DFT-PBEsol run on Ca-substituted polar orthorhombic Hf0.5Zr0.5O2 with Ca on 3.12% of cation sites and 1.56% of the O sites vacant to compensate it, (001) film at -3% biaxial strain, one quasi-random Zr16Hf15CaO63 cell, uniform polarization reversal through the tetragonal structure (remark: not checked against measurements) finished: ferroelectric switching barrier = 48.8 meV per formula unit, energy difference between the reversed and initial states at fixed dopant positions = 22.1 meV per formula unit, spontaneous polarization Ps (half the switched charge along c) = 57.7 μC/cm²
r²SCAN ΔSCF on r²SCAN+rVV10 geometries run on clean (110)-oriented RuAl surface, surface Ru atom (bonded to 6 Al and 4 Ru, and to F of the adsorbate; level with the adsorbate-free surface's top heavy atom; one of 2 alike) beside reacted F2 (split into 2 × F (on Al and Ru)), coverage 1.00 per nm² (remark: its lab check passed, but had no case like this; other products may be lower) finished: XPS chemical shift of Ru 3d5/2 from the substrate component = -0.12 eV, Ru 3d5/2 XPS shift due to initial-state effects, measured from the substrate's own peak = 0.01 eV, Ru 3d5/2 XPS shift due to final-state effects, measured from the substrate's own peak = -0.13 eV
r²SCAN+rVV10 run on H-saturated Si(100)-(2×1) dimer surface, one H per dimer atom, reaction Si-H* + SiCl4 → Si-SiCl3* + HCl (ligand exchange on a hydrogen-ended surface), 1.18 nm² cell finished: TS distance between the H and Cl atoms that become bonded = 1.97 Å, R(Si-Si) in the transition-state geometry, new bond = 2.77 Å, transition-state interatomic distance of the Si–H bond broken in the reaction = 1.76 Å, transition-state interatomic distance of the Si–Cl bond broken in the reaction = 3.04 Å, lower bound on the imaginary frequency of the transition state = 458 1/cm
harmonic transition-state theory on optB88-vdW//rev-vdW-DF2 run on reaction Rh(acac)(CO)2* + O* → Rh(CO)2* + CH3C(O)2CHC(CH3)O* on Rh(111) precovered with 5.1 O per nm², 1.57 nm² cell, acac: acetylacetonate (remark: the same calculation in rev-vdW-DF2 missed its lab check on clean surfaces' barriers; the barrier may be too low, as DFT didn't follow the whole path; DFT didn't follow the whole path; may be too fast, as any rise to the separated fragments isn't counted) finished: common logarithm of the rate constant of the forward reaction in s⁻¹ per site, at 200 °C and unit coverages = -4.7, common logarithm of the rate constant of the forward reaction in s⁻¹ per site, at 300 °C and unit coverages = -1.6, common logarithm of the rate constant of the forward reaction in s⁻¹ per site, at 400 °C and unit coverages = 0.7
optB88-vdW//r²SCAN+rVV10 run on a-SiO2 (4.1 OH/nm²), reaction O-[C3H9Si]* + MoCl5 → O-MoCl4* + [C3H9Si]Cl at a full inhibitor layer of (dimethylamino)trimethylsilane (bound by SiMe3(NMe2) + H* → SiC3H9* + C2H7N; 2.8 per nm²), less one molecule per cell,, 1.45 nm² cell (remark: not checked against measurements; one patch of a glass that a learned potential made; the slab has a lower form) finished: ΔE_rxn (separated reactants → adsorbed products) = -0.42 eV, ΔE, separated reactants → separated products = 0.08 eV
ωB97X-D3(BJ) run on gaseous CHFBr2⁺, doublet, rearranged, cation of: dibromofluoromethane finished: F Hirshfeld spin population = 0.00, Hirshfeld spin density on each bromine atom = 0.49
r²SCAN+rVV10 run on Ta2O5 glass, one H2O molecule, at one cell's lowest site, centred 2.45 Å from the nearest atom of the undisturbed glass, closest contact H to O 1.88 Å, at rest (remark: a learned potential made the glass; for the intact gas, which may also react with the glass) finished: largest harmonic wavenumber of the guest species with the host immobilized = 3730 1/cm, 2nd largest harmonic wavenumber of the guest species with the host immobilized = 3530 1/cm, 3rd highest harmonic frequency of the guest (host atoms fixed) = 1580 1/cm, 4th highest harmonic frequency of the guest (host atoms fixed) = 560 1/cm, 5th highest harmonic frequency of the guest (host atoms fixed) = 520 1/cm, 6th highest harmonic frequency of the guest (host atoms fixed) = 390 1/cm
r²SCAN+rVV10 run on unsupported 6-cation-layer ZrO2 (100) slab cleaved from the monoclinic P21/c phase, with 4 H2O taken up on each face per 28 Å² cell (remark: not checked against measurements; some molecules are loosely bound and turn easily; sensitive to the arrangement of H) finished: magnitude of the vacuum-level step across the film = 0.09 eV, ionisation energy change ΔIE from the bare film (bulk band-edge reference, two-face average) = -0.06 eV
PBEsol ΔSCF on r²SCAN+rVV10 geometries run on clean Co(0001), surface Co atom (bonded to 9 Co, and to O of the adsorbate; 0.2 Å above the adsorbate-free surface's top heavy atom) beside intact adsorbed HCOOH, coverage 1.19 per nm² (remark: about the mean of a spin-split line) finished: XPS chemical shift of Co 2p3/2 from the substrate component = -0.13 eV
LAK on r²SCAN geometries run on Ga2O3 in the amorphous phase, O atom (bonded to 4 Ga at 1.87 to 2.32 Å), defect-free, quenched sample 4 (remark: such values missed their lab check; a learned potential made the glass) finished: ¹⁷O C_Q = 3.54 MHz
r²SCAN+rVV10 run on Ta_4/graphene, unreacted with the surface (remark: this method missed its lab check) finished: energy of the heaped or upright form less the flat-lying form = -1.07 eV
DFT-r2SCAN run on an O vacancy with added 2 F near the interface of amorphous Al2O3 on amorphous InGaZnO4, 0.6 Å into the amorphous Al2O3 from interface 1 (remark: one site in one model; a lower structure may be missing; includes a wider rearrangement of the stack; not checked against measurements) finished: −ΔE for the capture of 2 free F atoms, EF at the VBM of a-InGaZnO4 = 5.83 eV, E_bind(2 F) referenced to free atoms, positive for binding, at EF = midgap of a-InGaZnO4 = 7.34 eV, binding energy against dissociation into 2 free F atoms (positive = bound), at EF = EC of amorphous InGaZnO4 = 8.85 eV